Calculations on interstitial O near SiO$_2$ on polar GaN faces (5.1 Å into the GaN from interface 2, the N face, (000-1), of GaN against SiO2, bonded to 4 Ga at charge +2, bonded to 3 Ga at charge -2) with HISS (remark: one site in one model; shallow levels aren't counted; includes a wider rearrangement of the stack; the defect moves or rebonds away from this site) yield an energetically favoured charge state with E$_F$ at the top of the GaN valence band of 2 e and a stable charge state for the Fermi level at the GaN conduction band minimum of -2 e.

With HISS, we obtain for the H-decorated V_N near the interface between HfO$_2$ and GaN(0001) (1.5 Å into the GaN from interface 1, the Ga face, (0001), of GaN against HfO2) (remark: one site in one model; shallow levels aren't counted; the passivant doesn't stay bonded at the defect; includes a wider rearrangement of the stack; its depth differs with its charge) an energetically favoured charge state with E$_F$ at the top of the GaN valence band of 4 e and a stable charge state for the Fermi level at the GaN conduction band minimum of -2 e.

Calculations on substitutional C on the N site near the interface of Si$_3$N$_4$ on the polar faces of GaN (1.4 Å into the GaN from interface 1, the Ga face, (0001), of GaN against Si3N4) with TASK (remark: one site in one model; shallow levels aren't counted) yield an energetically favoured charge state with E$_F$ at the top of the GaN valence band of 1 e and a stable charge state for the Fermi level at the GaN conduction band minimum of -1 e.

Calculations on a V_N carrying 2 extra H atoms near the Al$_2$SiO$_5$/GaN(0001) heterointerface (1.5 Å into the GaN from interface 1, the Ga face, (0001), of GaN against Al2SiO5) with r²SCAN (remark: one site in one model; shallow levels aren't counted; the passivant doesn't stay bonded at the defect; the defect moves or rebonds away from this site; includes a wider rearrangement of the stack; its depth differs with its charge) yield an energetically favoured charge state with E$_F$ at the top of the GaN valence band of 5 e and a stable charge state for the Fermi level at the GaN conduction band minimum of 1 e.